First-principles data

When SrPd₄Pt₂ [#139] is calculated with r²SCAN, the elastic constant (C11) is 197 GPa, the elastic constant (C12) is 146 GPa, the elastic constant (C13) is 97.7 GPa, the elastic constant (C33) is 289 GPa, the elastic constant (C44) is 44.5 GPa and the elastic constant (C66) is 55.8 GPa.
When VMnNiPt [#47] is calculated with r²SCAN, the plasma frequency is 3.82 eV, the rms Fermi velocity is 3.89 ×10⁵ m/s, the resistivity times mean free path is 15.1 ×10⁻¹⁶ Ω m², the lowest plasma frequency is 3.57 eV, the highest plasma frequency is 4.10 eV and the resistivity times mean free path along best axis is 14.1 ×10⁻¹⁶ Ω m².
When ScNiPdAu [#119] is calculated with r²SCAN, the electrons per atom (filled shells, Sc 3d) is 1.9, the band centre from the Fermi level (filled shells, Sc 3d) is -2.54 eV, the electrons per atom (filled shells, Ni 3d) is 9.0, the band centre from the Fermi level (filled shells, Ni 3d) is -1.15 eV, the electrons per atom (filled shells, Pd 4d) is 9.3 and the band centre from the Fermi level (filled shells, Pd 4d) is -3.06 eV.
When BaCN2 [R-3c] is calculated with r²SCAN, the electron density of states mass is 0.84 m_e, the effective density of conduction states at 300 K is 1.9e+19 per cm³, the distance to the next conduction band is 1.55 eV, the hole mass is 2.4 m_e, the hole density of states mass is 5.1 m_e and the effective density of valence states at 300 K is 2.9e+20 per cm³.